First-principles data

* C/O co-doped hBN with C occupying B sites (0,0), (1,1) and N sites (-1,-1), (0,0), (1,1) and O occupying N site (-1,0) under an applied strain of (+0.8, +0.8)%: r2SCAN ΔSCF energy and orbital transition dipole, with a fixed refractive index radiative lifetime 1.80 ns